DFT results

When Ir8Ag [I4/mmm] is calculated with DFT-PBEsol, the volume per atom is 14.7 Å³ per atom.
We ran DFT (r2SCAN) on the dysprosium rhenium platinum silicide Dy2RePt3Si4 [P-4m2] and found that its volume per atom is 17.2 Å³ per atom.
When intermetallic Mg4Ta2Pd3Ir3 [P4/mmm] is calculated with r²SCAN+rVV10, the volume per atom is 15.3 Å³ per atom.
When VW3O8 [Immm] (-1.2% uniaxial strain along [001]) is calculated with DFT (r2SCAN), the volume per atom is 10.9 Å³ per atom.